Relaxed structures from a DFT study of these cases:
- B on Si's site in TiSi2 (Fddd)
- off-center B on Ti's site in TiSi2 (Fddd)
- interstitial B in TiSi2 (Fddd)
- interstitial B next to a vacancy of Ti in TiSi2 (Fddd)

They can include metastable forms and reference structures, such as a clean host or a free molecule. Learned potentials proposed many of the starting structures, and made any amorphous part.

A periodic cell (BSi128Ti63), relaxed in r2SCAN:
192
Lattice="9.5576 8.2293 8.5228 -9.5576 -8.2293 8.5228 9.5576 -8.2293 -8.5228" pbc="T T T"
Si 8.366 -8.942 -6.403
Ti 8.365 -6.178 -6.395
Si 4.778 -11.005 -4.258
Si 7.178 -9.57 -4.276
Ti 4.781 -8.223 -4.264
Si 7.173 -6.888 -4.268
Si 4.789 -5.444 -4.267
Si 9.562 -5.434 -4.274
Ti 11.949 -4.159 -4.241
Si 6.007 -8.924 -2.171
Si 3.574 -13.056 -2.123
Ti 3.571 -10.294 -2.127
Si 3.587 -7.518 -2.132
Si 8.378 -7.496 -2.139
Ti 5.98 -6.171 -2.134
Ti 10.757 -6.158 -2.14
Si 3.588 -4.834 -2.137
Si 8.37 -4.83 -2.138
Si 13.146 -4.84 -2.115
Si 5.982 -3.392 -2.136
Si 10.732 -3.389 -2.124
Ti 8.372 -2.065 -2.135
Ti 13.136 -2.059 -2.124
Si 4.882 -9.611 -0.105
Si 2.388 -13.665 0.004
Ti 4.765 -12.331 0.007
Ti 2.388 -8.203 0.003
Ti 7.18 -8.223 -0.015
Si 4.785 -6.888 0.01
Si 9.564 -6.893 -0.004
Si 11.946 -5.454 0.005
Si 2.389 -5.443 0.003
Si 7.174 -5.448 -0.008
Ti 4.775 -4.118 -0.008
Ti 9.553 -4.118 0.008
Ti 14.335 -4.112 0.004
Si 2.39 -2.776 -0.004
Si 7.166 -2.78 -0.004
Si 11.942 -2.784 0.003
Si 4.782 -1.339 -0.001
Si 9.55 -1.342 0.006
Si 14.335 -1.331 0.002
Ti 2.39 -0.009 -0.002
Ti 7.169 -0.004 -0.001
Ti 11.946 0 0.026
Si 2.302 -10.922 0.091
Si 0.083 -9.652 0.095
Si 3.804 -9.077 1.944
Si 0.977 -7.327 1.974
Si 1.191 -13.075 2.123
Si 3.561 -11.655 2.147
Si -1.184 -11.635 2.097
Ti 5.973 -10.309 2.124
Si 8.364 -8.953 2.12
Si -1.208 -8.949 2.146
Si 5.984 -7.512 2.124
Ti 3.56 -6.215 2.146
Ti 8.358 -6.175 2.128
Ti -1.211 -6.141 2.125
Si 1.193 -4.82 2.139
Si 5.971 -4.843 2.119
Si 10.751 -4.835 2.132
Si -1.2 -3.378 2.129
Si 3.586 -3.398 2.125
Si 8.362 -3.394 2.134
Si 13.139 -3.392 2.132
Ti 1.195 -2.051 2.126
Ti 5.973 -2.063 2.131
Ti 10.75 -2.058 2.135
Ti 15.528 -2.056 2.129
Si 3.583 -0.721 2.131
Si 8.359 -0.723 2.135
Si 13.142 -0.726 2.14
Si 1.195 0.745 2.126
Si 5.972 0.715 2.128
Si 10.752 0.722 2.142
Si 15.536 0.723 2.131
Ti 3.583 2.049 2.126
Ti 8.361 2.056 2.135
Ti 13.145 2.058 2.133
B 2.392 -8.193 3.073
Ti -2.362 -12.315 4.245
Si 0.045 -10.968 4.193
Ti 0.069 -8.203 4.245
Ti 4.716 -8.243 4.229
Si 4.767 -11.017 4.272
Si 2.222 -9.78 4.32
Si -2.378 -9.561 4.274
Si 7.165 -9.567 4.251
Ti -4.775 -8.22 4.265
Ti 9.547 -8.234 4.256
Si -2.38 -6.89 4.26
Si 7.159 -6.901 4.261
Si 9.555 -5.452 4.257
Si -4.781 -5.447 4.267
Si -0.003 -5.428 4.275
Si 4.797 -5.428 4.255
Ti -2.387 -4.113 4.262
Ti 2.39 -4.092 4.262
Ti 7.161 -4.121 4.254
Ti 11.947 -4.115 4.258
Si 0 -2.77 4.258
Si 4.776 -2.774 4.26
Si 9.556 -2.785 4.268
Si 2.39 -1.332 4.26
Si 7.169 -1.342 4.264
Si 11.944 -1.334 4.268
Ti 0.002 -0.006 4.255
Ti 4.778 -0.002 4.261
Ti 9.558 -0.004 4.261
Si 2.389 1.325 4.259
Si 7.162 1.336 4.254
Si 11.951 1.336 4.262
Si 4.777 2.767 4.258
Si 9.561 2.774 4.265
Ti 7.168 4.107 4.264
Si 2.502 -6.693 4.431
Ti -5.971 -10.287 6.39
Si 1.206 -8.952 6.418
Si 5.963 -8.953 6.376
Si -3.583 -8.949 6.394
Si 3.596 -7.552 6.431
Si -5.978 -7.503 6.393
Si -1.189 -7.52 6.391
Si 8.361 -7.515 6.388
Ti -3.585 -6.176 6.392
Ti 1.175 -6.179 6.417
Ti 5.968 -6.17 6.393
Ti 10.748 -6.157 6.4
Si -1.202 -4.829 6.4
Si 3.586 -4.822 6.397
Si 8.356 -4.832 6.376
Si -3.588 -3.396 6.39
Si 1.191 -3.385 6.396
Si 5.976 -3.392 6.391
Si 10.767 -3.376 6.398
Ti -1.192 -2.055 6.386
Ti 3.582 -2.057 6.394
Ti 8.371 -2.055 6.405
Si 1.195 -0.716 6.391
Si 5.969 -0.732 6.394
Si 10.739 -0.734 6.409
Si 3.585 0.714 6.394
Si 8.339 0.689 6.366
Ti 10.759 2.048 6.393
Ti 5.975 2.056 6.389
Si 8.366 3.391 6.391
Si 5.971 4.837 6.395
Si 10.752 4.835 6.391
Si 9.472 1.354 8.437
Ti 7.164 -8.229 8.515
Si -4.78 -6.897 8.523
Si -0.006 -6.905 8.539
Si 4.786 -6.889 8.532
Si 9.556 -6.902 8.519
Si -2.395 -5.458 8.528
Si 2.39 -5.451 8.529
Si 7.171 -5.458 8.519
Ti 9.552 -4.15 8.495
Ti 0 -4.119 8.526
Ti 4.779 -4.121 8.521
Si -2.366 -2.798 8.521
Si 2.393 -2.779 8.527
Si 7.169 -2.781 8.515
Si 0.004 -1.338 8.521
Si 4.775 -1.339 8.531
Ti 2.395 -0.003 8.526
Ti 7.176 -0.026 8.524
Si 4.78 1.335 8.526
Si 7.149 2.798 8.52
Ti 9.554 4.124 8.522
Si 7.166 5.455 8.52
Si 9.555 6.891 8.517
Si -3.593 -4.841 10.654
Si 1.196 -4.836 10.657
Si 5.987 -4.828 10.65
Si -1.187 -3.405 10.66
Si 3.591 -3.397 10.652
Ti 1.196 -2.058 10.654
Ti 5.995 -2.054 10.656
Si 3.587 -0.716 10.659
Si 1.195 0.719 10.655
Si 5.982 0.719 10.651
Ti 3.584 2.057 10.657
Si 5.962 3.396 10.66
Ti 2.395 -4.112 12.783
Si 0.001 -2.778 12.784
Si 4.78 -2.773 12.778
Si 2.392 -1.335 12.782
Si 2.384 1.339 12.789
Ti -1.199 -2.057 14.91
Si 1.195 -0.718 14.91

A periodic cell (BSi128Ti63), relaxed in r2SCAN:
192
Lattice="9.5576 8.2293 8.5228 -9.5576 -8.2293 8.5228 9.5576 -8.2293 -8.5228" pbc="T T T"
Si 8.365 -8.951 -6.395
Ti 8.36 -6.173 -6.389
Si 4.787 -11.009 -4.258
Si 7.171 -9.564 -4.263
Ti 4.787 -8.226 -4.271
Si 7.171 -6.9 -4.264
Si 9.564 -5.449 -4.259
Ti 11.961 -4.153 -4.227
Si 3.612 -7.489 -2.153
Si 3.582 -13.053 -2.123
Ti 3.589 -10.281 -2.13
Si 5.982 -8.943 -2.135
Si 8.371 -7.499 -2.132
Ti 5.986 -6.161 -2.134
Ti 10.762 -6.16 -2.134
Si 3.59 -4.819 -2.135
Si 8.378 -4.823 -2.131
Si 13.154 -4.837 -2.111
Si 5.979 -3.378 -2.125
Si 10.749 -3.387 -2.122
Ti 8.375 -2.059 -2.12
Ti 13.136 -2.063 -2.135
Si 0.351 -9.562 -0.065
Si -0.001 -15.116 0.002
Si 2.382 -13.647 0.007
Ti 4.754 -12.312 0.021
Si 4.788 -9.554 -0.008
Ti 2.426 -8.175 -0.03
Ti 7.179 -8.219 -0.002
Si 0.015 -6.908 0.007
Si 4.798 -6.875 0.001
Si 9.565 -6.892 -0.001
Si 11.95 -5.454 0.008
Si 2.397 -5.428 -0.004
Si 7.176 -5.444 -0.001
Ti 0.004 -4.106 -0.002
Ti 4.782 -4.108 -0.004
Ti 9.561 -4.115 0.011
Si 2.388 -2.762 -0.008
Si 7.171 -2.778 0.006
Si 11.952 -2.781 0.007
Si 0.001 -1.332 -0.001
Si 4.773 -1.331 0.008
Si 9.562 -1.331 0.006
Si 14.339 -1.348 -0.005
Ti 7.163 0.004 0.01
Ti 11.948 -0.004 0.006
Si 2.38 -10.952 0.07
Si 1.206 -13.085 2.134
Ti 5.964 -10.284 2.134
Si 3.588 -8.943 2.109
Si 8.364 -8.945 2.13
Si 1.217 -7.511 2.138
Si 5.968 -7.516 2.13
Ti -1.186 -6.179 2.126
Ti 3.585 -6.167 2.127
Ti 8.365 -6.17 2.13
Si 1.196 -4.862 2.126
Si 5.974 -4.837 2.123
Si 10.757 -4.836 2.136
Si -1.191 -3.397 2.133
Si 3.571 -3.402 2.112
Si 8.368 -3.388 2.135
Si 13.145 -3.396 2.133
Ti 1.192 -2.057 2.127
Ti 5.978 -2.051 2.134
Ti 10.752 -2.059 2.138
Ti 15.533 -2.06 2.13
Si 3.579 -0.712 2.133
Si 8.362 -0.723 2.133
Si 13.15 -0.719 2.124
Si 1.188 0.745 2.132
Si 5.972 0.731 2.139
Si 10.755 0.719 2.13
Si 15.532 0.721 2.124
Ti 8.362 2.058 2.137
Si 3.591 -11.618 2.178
Si -1.05 -11.746 2.28
Si -1.283 -8.815 2.283
Si 0.119 -10.894 4.237
Si 2.324 -9.651 4.178
Ti 7.169 -4.123 4.247
Si 4.737 -2.752 4.214
Si 11.972 -1.348 4.241
Ti -2.382 -12.327 4.275
Si 4.789 -11.008 4.279
Si -2.401 -9.591 4.303
Si 7.175 -9.57 4.259
Ti 4.763 -8.256 4.251
Ti -4.781 -8.218 4.272
Ti 0.008 -8.191 4.305
Si -2.393 -6.879 4.267
Si 2.395 -6.915 4.253
Si 7.167 -6.898 4.255
Si 4.776 -5.457 4.251
Si -4.782 -5.443 4.268
Si 0.001 -5.436 4.261
Si 9.559 -5.447 4.261
Ti -2.388 -4.114 4.267
Ti 2.384 -4.109 4.251
Ti 11.949 -4.112 4.262
Si -0.001 -2.775 4.261
Si 9.557 -2.776 4.285
Si 2.377 -1.331 4.259
Si 7.175 -1.345 4.281
Ti -0.002 -0.003 4.262
Ti 4.779 -0.003 4.266
Ti 9.555 0.005 4.251
Si 2.392 1.322 4.265
Si 7.173 1.327 4.267
Si 11.951 1.345 4.253
Si 4.783 2.769 4.267
Si 9.564 2.778 4.266
Si 14.339 2.782 4.256
Ti 7.176 4.105 4.269
Si 5.856 -3.455 6.274
Si 10.804 -0.687 6.319
Ti -5.968 -10.278 6.389
Si 1.217 -8.978 6.396
Si 5.968 -8.961 6.388
Si -3.593 -8.939 6.408
Si -5.981 -7.495 6.398
Si -1.202 -7.511 6.413
Si 3.574 -7.532 6.384
Si 8.363 -7.513 6.388
Ti -3.591 -6.169 6.399
Ti 1.186 -6.197 6.38
Ti 5.962 -6.185 6.385
Ti 10.747 -6.149 6.403
Si 3.548 -4.874 6.376
Si -1.199 -4.831 6.397
Si 8.354 -4.829 6.385
Si -3.587 -3.385 6.401
Si 1.187 -3.401 6.388
Si 10.787 -3.372 6.415
Ti -1.195 -2.055 6.393
Ti 3.57 -2.063 6.38
Ti 8.373 -2.052 6.442
Si 1.192 -0.721 6.395
Si 5.967 -0.731 6.406
Si 3.583 0.713 6.394
Si 8.379 0.707 6.408
Ti 5.985 2.046 6.398
Ti 10.763 2.052 6.4
Si 8.372 3.385 6.396
Si 5.978 4.824 6.4
Si 10.757 4.837 6.388
Ti 8.366 6.171 6.393
Si 6.883 -2.936 8.321
Ti -7.172 -8.223 8.527
Ti 7.168 -8.233 8.518
Si -4.783 -6.887 8.533
Si -0.003 -6.893 8.529
Si 4.771 -6.915 8.517
Si 2.366 -5.464 8.521
Si 7.161 -5.483 8.528
Si -2.396 -5.445 8.533
Ti 4.741 -4.155 8.509
Ti -0.008 -4.114 8.526
Ti 9.527 -4.072 8.523
Si -2.383 -2.772 8.532
Si 2.379 -2.788 8.517
Si -0.001 -1.336 8.527
Si 4.748 -1.335 8.524
Ti 7.191 -0.057 8.543
Ti 2.397 -0.005 8.529
Si 4.784 1.331 8.526
Si 7.175 2.777 8.528
Ti 4.788 4.105 8.532
Si 7.173 5.447 8.525
B 8.302 -2.073 9.369
Ti 3.587 -6.17 10.647
Si 3.591 -3.391 10.646
Ti 6.04 -2.061 10.629
Ti -5.98 -6.166 10.656
Si -3.592 -4.827 10.661
Si 1.194 -4.833 10.656
Si 5.983 -4.831 10.659
Si -1.197 -3.398 10.659
Ti 1.202 -2.059 10.654
Si 3.591 -0.722 10.667
Si 1.197 0.721 10.656
Si 5.967 0.724 10.656
Ti 3.589 2.052 10.658
Si 5.978 3.389 10.66
Ti 2.398 -4.107 12.779
Si 0.001 -2.778 12.783
Si 4.783 -2.772 12.77
Si 2.389 -1.333 12.786
Ti -0.002 0 12.785
Si 2.386 1.343 12.792
Si 1.198 -0.711 14.916
